{"formula": "Li2Pt2In", "sg": "R-3m", "case": "(0001) surface", "xc": "PET-MAD", "adsorption energy of intact CO2 from a machine-learned potential, with geometries optimized by the same potential [eV]": -1.78}
{"formula": "cobalt chromium oxide Co4Cr5O19", "sg": "#2", "xc": "r2SCAN+U+rVV10", "bulk modulus B [GPa]": 5}
{"formula": "Hf2In4Sn", "sg": "P4/mbm", "case": "interstitial H", "xc": "GGA-PBEsol", "binding energy of an extra hydrogen atom to the host lattice [eV]": -0.10, "relaxation volume of one H interstitial [Å3]": 3.9, "ΔM_tot of the cell on adding one H atom [μ_B]": 0.00}
{"formula": "Hf2GaAl", "sg": "I41md", "xc": "r²SCAN", "formation energy [eV per atom]": -0.50}
{"formula": "HfV2O7", "sg": "R-3m", "xc": "r²SCAN", "calculated energy gap [eV]": 2.94}
{"formula": "lead lanthanum copper oxide PbLa7Cu16O32", "sg": "#1", "xc": "r2SCAN+U", "remark": "the magnetic order is undecided", "net spin moment [μ_B/atom]": 0.12}
{"formula": "LiZr2Ta2C3O2", "sg": "P2/m", "xc": "r²SCAN", "net spin moment [μ_B/atom]": 0.00}
{"formula": "scandium aluminum oxide ScAlO3", "sg": "#148", "xc": "HSE06+D3", "net spin moment [μ_B/atom]": 0.00}